Simulation summary

HSE06 run on (110)-oriented CaMg₄La₅ surface [No. 123], 11.1 Å thin film (remark: doubtful: it includes the strain energy of another functional's geometry) finished: surface energy = 0.79 J/m²
BEEF-vdW run on B2 YIn [No. 221], neutral interstitial carbon atom, 32 atoms/cell finished: density of states within about 0.4 eV of the Fermi level = 0.582 states/eV per atom
MACE-MPA-0 (machine-learned potential) run on Cu₅Al₂ [No. 166] finished: formation energy = -0.05 eV per atom
HISS run on Hf4Fe [I4/m], (100) surface, 7.7 Å film finished: theoretical band gap = 0.00 eV
r2SCAN run on CaCuO₂ [No. 123], palladium substitutional on copper, sublattice concentration 1/8 finished: lattice constant a = 3.855 Å, lattice constant c = 3.163 Å, mean distance from the doped site to its 4 nearest neighbours = 2.000 Å, change in volume per atom = 1.098 %
PBEsol run on (001)-oriented LaCoO₃ surface [No. 62], 8.1 Å thin film finished: magnetic moment = 0.32 μB per atom
PBEsol run on RhPt₂Al₃ [No. 123] finished: density of states within about 0.2 eV of the Fermi level = 0.384 states/eV per atom, shear modulus (Hill average) = 45.37 GPa, Young's modulus (Hill average) = 126.8 GPa, elastic constant C11 = 238.3 GPa, elastic constant C12 = 178.4 GPa, elastic constant C13 = 198.6 GPa
HSE06 run on Ti2Pt3Cu3 [R32] finished: density of states within about 0.2 eV of the Fermi level = 0.285 states/eV per atom
r2SCAN run on (100)-oriented ScIn₄N₅ surface [No. 87], 14.6 Å thin film finished: theoretical band gap = 0.29 eV
PBEsol run on (11-20)-oriented Ga₂AlBAs₄ surface [No. 160], 9.6 Å thin film finished: electron affinity = 4.43 eV
PET-OMat-S (machine-learned potential) run on (100)-oriented LaFeSn₃ surface [No. 107], 7.0 Å thin film finished: surface energy = 0.77 J/m²
SOGGA run on (11-20)-oriented LaRu surface [No. 194], 4.9 Å thin film finished: work function = 2.13 eV
r2SCAN run on MgScPt [No. 157] finished: density of states within about 0.4 eV of the Fermi level = 0.710 states/eV per atom
HSE06 run on Y₂CrFe₃Co₂C₂ [No. 69] (remark: doubtful: the cell isn't fully relaxed) finished: magnetic moment = 1.26 μB per atom
optB88-vdW run on ScAg₈ [No. 139] (remark: doubtful: it includes the strain energy of another functional's geometry) finished: formation energy = -0.06 eV per atom
HSE06 run on (001)-oriented Pb₃SeTe₂ surface [No. 71], 13.4 Å thin film finished: electron affinity = 3.98 eV